Computed values

r²SCAN gives chalcopyrite CuBSe2 (+1.5% biaxial strain in the (001) plane, other dimensions held) a static dielectric constant ε0 of 10.1.